Th3Pt4 [R-3] / r2SCAN meta-GGA / Pt–Pt nearest-neighbor distance 2.89 Å / Th–Pt nearest-neighbor distance 2.90 Å
La4PdO7 [C2/m] / r2SCAN meta-GGA / Pd–O nearest-neighbor distance 2.03 Å / La–O nearest-neighbor distance 2.30 Å
Cs3Y2US6 [C2/m] / r2SCAN+rVV10 / Y–S nearest-neighbor distance 2.78 Å / U–S nearest-neighbor distance 2.83 Å / Cs–S nearest-neighbor distance 3.44 Å
RuRh$_2$Pt$_9$ [P4/mmm] / r2SCAN meta-GGA / Rh–Pt nearest-neighbor distance 2.75 Å / Pt–Pt nearest-neighbor distance 2.76 Å / Ru–Pt nearest-neighbor distance 2.76 Å
C28H24N2O4S2 [P-1] / r2SCAN+rVV10 / H–N nearest-neighbor distance 1.02 Å / C–H nearest-neighbor distance 1.08 Å / C–C nearest-neighbor distance 1.21 Å / O–S nearest-neighbor distance 1.43 Å
Li$_2$PaNpN$_4$ [I$\bar{4}$m2] / r2SCAN meta-GGA / Li–N nearest-neighbor distance 2.21 Å / Np–N nearest-neighbor distance 2.21 Å / Pa–N nearest-neighbor distance 2.23 Å
Sr$_2$Pd$_3$Au [R$\bar{3}$m] / r2SCAN meta-GGA / Pd–Au nearest-neighbor distance 2.79 Å / Sr–Pd nearest-neighbor distance 3.27 Å
LiMgAuS2 [Pccm] / r2SCAN meta-GGA / Au–S nearest-neighbor distance 2.31 Å / Mg–S nearest-neighbor distance 2.50 Å / Li–S nearest-neighbor distance 2.66 Å
Rb$_2$BaPu$_3$O$_{12}$ [R$\bar{3}$m] / r2SCAN meta-GGA / Pu–O nearest-neighbor distance 1.81 Å / Rb–O nearest-neighbor distance 2.88 Å / Ba–O nearest-neighbor distance 2.91 Å
Hf$_2$Ni$_2$Rh$_4$C [I4/mmm] / r2SCAN meta-GGA / Ni–C nearest-neighbor distance 1.89 Å / Rh–C nearest-neighbor distance 2.03 Å / Hf–Rh nearest-neighbor distance 2.75 Å
FrUSe$_3$ [Pm$\bar{3}$m] / r2SCAN+rVV10 / U–Se nearest-neighbor distance 2.74 Å / Fr–Se nearest-neighbor distance 3.87 Å
Y3MgAl2 [P-3m1] / r2SCAN meta-GGA / Y–Al nearest-neighbor distance 3.09 Å / Y–Mg nearest-neighbor distance 3.18 Å
Ca$_3$AuSn$_2$ [P4/mmm] / r2SCAN meta-GGA / Ca–Au nearest-neighbor distance 3.11 Å / Ca–Sn nearest-neighbor distance 3.34 Å
DyAl [Pm$\bar{3}$m] / r2SCAN meta-GGA / Dy–Al nearest-neighbor distance 3.10 Å
SrPd$_3$As$_2$ [C2/m] / r2SCAN meta-GGA / Pd–As nearest-neighbor distance 2.47 Å / Sr–As nearest-neighbor distance 3.21 Å
Ca$_2$S [R$\bar{3}$m] / r2SCAN+rVV10 / Ca–S nearest-neighbor distance 2.82 Å / Ca–Ca nearest-neighbor distance 3.95 Å
BaGdAgSe$_3$ [Cmcm] / r2SCAN+rVV10 / Ag–Se nearest-neighbor distance 2.61 Å / Gd–Se nearest-neighbor distance 2.91 Å / Ba–Se nearest-neighbor distance 3.22 Å
Zr$_2$ZnAl [P4/mmm] / r2SCAN meta-GGA / Zr–Al nearest-neighbor distance 2.95 Å / Zr–Zn nearest-neighbor distance 2.95 Å
shandite-type Rh$_3$Pb$_2$S$_2$ / r2SCAN meta-GGA / Rh–S nearest-neighbor distance 2.32 Å / Rh–Pb nearest-neighbor distance 2.86 Å
HfTiNbZn [P4mm] / r2SCAN meta-GGA / Ti–Zn nearest-neighbor distance 2.79 Å / Ti–Nb nearest-neighbor distance 2.80 Å / Hf–Zn nearest-neighbor distance 2.91 Å
Ni$_2$Al$_2$Se$_5$ [P$\bar{3}$m1] / r2SCAN+rVV10 / Al–Se nearest-neighbor distance 2.31 Å / Ni–Se nearest-neighbor distance 2.47 Å
SrLaY$_2$Co [P4/mmm] / r2SCAN meta-GGA / La–Co nearest-neighbor distance 2.70 Å / Y–Co nearest-neighbor distance 2.78 Å / Sr–Y nearest-neighbor distance 3.88 Å
NaCaFe$_2$Si$_4$O$_{12}$ [P1] / r2SCAN+U / Si–O nearest-neighbor distance 1.59 Å / Fe–O nearest-neighbor distance 1.96 Å / Ca–O nearest-neighbor distance 2.31 Å / Na–O nearest-neighbor distance 2.36 Å
C6H4AgN3O3 [P21/c] / r2SCAN+rVV10 / C–H nearest-neighbor distance 1.08 Å / C–N nearest-neighbor distance 1.15 Å / O–N nearest-neighbor distance 1.25 Å / Ag–N nearest-neighbor distance 2.21 Å